| Formula | Method | Remark | First moment of the d-projected DOS of top-layer Pt, relative to the Fermi level [eV] |
|---|---|---|---|
| Pt (111) | r²SCAN+rVV10 | the program warned about an electronic state | -2.36 |
| one layer of pseudomorphic Pt on Ir(111) | r²SCAN+rVV10 | the added element's arrangement is assumed | -2.83 |